Computed values

Calculations on VMnFeGa (F-43m) (+3.6% uniaxial strain along [111], other dimensions held) with r²SCAN (remark: doubtful) yield a uniaxial stress σ (positive in tension) of 7.911 GPa.
Calculations on orthorhombic Ba2GaBi2 (No. 36) with GGA-PBEsol yield a volume of 39.0 Å³ per atom.
Calculations on HfTaSnTe6 (P3m1) with rev-vdW-DF2 yield a volume of 29.7 Å³ per atom.
Calculations on Fe3C2 (Cmcm) with GGA-PBEsol yield a volume of 8.3 Å³ per atom.
Calculations on monoclinic ScRhCoSi2 (No. 5) with r²SCAN yield a volume of 14.5 Å³ per atom.
Calculations on tetragonal Fe5Pb (No. 123) (no spin) with PBEsol+SOC yield a N(E) within ~0.4 eV of E_F of 2.229 states/eV per atom and an energy relative to the ferromagnetically initialized state of 333.6 meV per Fe atom.
Calculations on tetragonal Cd5S2Se3 (No. 139) with r²SCAN yield a formation enthalpy of -0.66 eV/atom.
With SevenNet-l3i5 (machine-learned potential), we obtain for rhombohedral MgSc2HfO6 (No. 148) (remark: without LO-TO splitting) a highest-frequency Γ mode without LO–TO splitting of 628 cm-1.